r²SCAN+rVV10 with PBEsol's Born charges and ε∞ gives r-TiO2 (rutile phase) ((001) film strained 25% of the way to the lattice of SnO2, space group I212121, the ideal rutile cell's axes a ≤ b, single domain at 0 K and fixed strain) (remark: this method missed its lab check; its symmetry isn't settled; undoped rutile TiO2 comes out much too soft) an average static dielectric constant of 304, an out-of-plane static dielectric constant of 429, a static dielectric constant along a of 242, a total (electronic + ionic) dielectric constant along b of 242 and a static dielectric tensor component ε_cc of 429.
r2SCAN meta-GGA predicts that O vacancy near the amorphous Al2O3/amorphous InGaZn4O7 interface (mixed Ga/In/Zn coordination (1/3/1), 5.0 Å inside a-InGaZn4O7 from interface 2, E_F at the top of the a-InGaZn4O7 valence band, μ set by molecular O2) (remark: one site in one model; not converged with the cell's size; a lower structure may be missing; not checked against measurements) has a formation energy of the defect with charge q = +2 of 0.54 eV.